According to DFT-LDA, the (010) facet of CdO3Sn [P21/m] (thickness t = 9.8 Å) (remark: doubtful: it includes the strain energy of another functional's geometry) has a surface energy γ of 1.39 J/m².
According to MS-B86bl, the (110) facet of full-Heusler AlAu2Sc (thickness t = 4.6 Å) (remark: doubtful: it includes the strain energy of another functional's geometry) has a surface energy γ of 1.13 J/m².
At the HSE level, the (001) facet of F5KZr [Immm] (thickness t = 9.1 Å) shows a surface energy γ of 0.16 J/m².
According to GGA-PBEsol, the (11-20) facet of CuSnZr [P63mc] (thickness t = 4.4 Å) has a surface energy γ of 1.46 J/m².
According to r2SCAN+SOC, the (10-10) facet of Au2CaIn [P63/mmc] (thickness t = 8.1 Å) (remark: doubtful: it includes the strain energy of another functional's geometry) has a surface energy γ of 1.05 J/m².
According to r2SCAN+SOC, the (100) facet of ScZr7 [Immm] (thickness t = 7.8 Å) (remark: doubtful: it includes the strain energy of another functional's geometry) has a surface energy γ of 1.85 J/m².
At the r2SCAN+SOC level, the (110) facet of Cu2Se4SnTl2 [Fmm2] (thickness t = 16.0 Å) (remark: doubtful: it includes the strain energy of another functional's geometry) shows a surface energy γ of 0.15 J/m².
According to HSE, the (001) facet of InRuZr [Cmcm] (thickness t = 11.0 Å) (remark: doubtful: it includes the strain energy of another functional's geometry) has a surface energy γ of 1.75 J/m².
According to r2SCAN+D3(BJ)-ATM, the (110) facet of Cu8Rh [I4/mmm] (thickness t = 21.5 Å) has a surface energy γ of 2.04 J/m².
According to DFT-LDA, the (010) surface of Pd4Ni2Ge2Si [Amm2] (5.4 Å film) (remark: doubtful: it includes the strain energy of another functional's geometry) has a surface energy γ of 1.94 J/m².
According to GGA-PBEsol, the (100) facet of AgCaS3Y [P21/m] (thickness t = 21.9 Å) has a surface energy γ of 0.90 J/m².
According to HSE, the (11-20) facet of Al3As2GaP2 [P3m1] (thickness t = 5.9 Å) has a surface energy γ of 0.82 J/m².
At the mBEEF level, the (10-10) facet of Ga3IrY2 [P63/mmc] (thickness t = 14.1 Å) (remark: doubtful: it includes the strain energy of another functional's geometry) shows a surface energy γ of 1.15 J/m².
According to PET-OMat-S (machine-learned potential), the (11-20) facet of AgIr3Sc4 [R-3m] (thickness t = 11.4 Å) has a surface energy γ of 1.36 J/m².
According to r2SCAN+SOC, the (001) surface of Sr2Rh3Sb4 [Fmmm] (19.9 Å film) (remark: doubtful: it includes the strain energy of another functional's geometry) has a surface energy γ of 0.18 J/m².
At the DFT-LDA level, the (0001) facet of NbNi3 [P63/mmc] (thickness t = 8.5 Å) (remark: doubtful: it includes the strain energy of another functional's geometry) shows a surface energy γ of 2.71 J/m².